First-principles data

Q: What does HSE give for Cs₂K₃NaCl₆ in C2/m?
A: The calculated min. direct gap is 6.25 eV and the calculated E_gap with SO coupling is 6.23 eV.

Task: estimate the r²SCAN result for KTlSb₂O₄ in C2.
Answer: n-type DOS effective mass 0.75 m₀, conduction-band effective DOS at 300 K 1.6e+19 per cm³, energy distance from the lowest conduction band to the next 0.66 eV, mh 2.4 m₀, valence band DOS mass 5.1 m₀ and effective density of states at the valence band edge at 300 K 2.9e+20 per cm³

Q: What does r²SCAN give for CsInHfF₆ in P312?
A: The occupation n_5d per Hf atom is 1.4, the mean energy of the filled hafnium 5d states measured from the valence band edge is -4.70 eV, the occupation n_2p per F atom is 5.6 and the mean energy of the filled fluorine 2p states measured from the valence band edge is -3.69 eV.

Q: What does r²SCAN+U give for Sr2MnSnO6 in P4/mmm?
A: The largest local spin moment inside an integration sphere is 2.57 Bohr magnetons.

Task: estimate the r²SCAN result for Sc2Zn2In in Cmmm.
Answer: Sc-3d N(EF) per eV per Sc atom 1.35, Zn-3d N(EF) per eV per Zn atom 0.019, In-5s N(EF) per eV per In atom 0.022 and In-5p N(EF) per eV per In atom 0.32

Q: What does r²SCAN give for HfZrZn2 in P4/mmm?
A: The average interband ε₂ between 800 and 2500 nm is 33.

Q: What does r²SCAN+rVV10 give for Cs2TlScI6 in R-3?
A: The calculated electronic band gap is 2.59 eV.

Q: What does r²SCAN give for Ba₂Ag₄Zn₃In in P4̄m2?
A: The electronic DOS at the Fermi energy is 0.47 per eV per atom.

Task: estimate the r²SCAN result for Sr₂Pt₃In₄ in P6̄2m.
Answer: heat of formation -0.82 eV atom⁻¹

Q: What does r²SCAN+rVV10 give for CuGa₃As₂Te₂ in P4̄m2?
A: The shear modulus of elasticity is 35.8 GPa, the elastic modulus is 90.8 GPa, the Poisson's coefficient ν is 0.27, the crystal density is 5.71 g cm⁻³, the incompressibility K is 65.7 GPa and the elastic anisotropy index Aᵁ is 0.50.

Q: What does r²SCAN+rVV10 give for Cs₂Ni₂RhS₄ in Fmmm?
A: The net magnetic moment μ is 0.11 Bohr magnetons per atom.

Task: estimate the r²SCAN result for Y₂Ru₃Si₅ in Ibam.
Answer: bare Drude plasma energy 1.68 eV, minimum unscreened plasma energy over polarizations 1.11 eV, lowest plasmon energy 18.78 eV, total solar absorptance of an opaque surface 52 %, visible transmittance T_vis at a film thickness of 10 nm 28 % and spectral extent of optical hyperbolicity 0.00 eV

Q: What does HSE give for ScNiCuSn in F-43m?
A: The calculated electronic band gap is 0.00 eV.

Task: estimate the r²SCAN result for Sc₂Rh₂In₃ in C2/m.
Answer: average Bader charge of Sc 1.57 e, average Bader charge of Rh -1.50 e and average Bader charge of In -0.04 e

Q: What does r²SCAN give for PrNi₂B₂C in I4/mmm?
A: The average Bader charge of Pr is 1.70 e, the average Bader charge of Ni is -0.13 e, the average Bader charge of B is 0.47 e and the average Bader charge of C is -2.37 e.

Task: estimate the r²SCAN+U result for AgMnF5 in C2/c.
Answer: occupation n_4d per Ag atom 9.6, centroid of the occupied Ag 4d PDOS (EF = 0) -1.67 eV, occupation n_3d per Mn atom 4.6, centroid of the occupied Mn 3d PDOS (EF = 0) -4.73 eV, occupation n_2p per F atom 5.6 and centroid of the occupied F 2p PDOS (EF = 0) -4.18 eV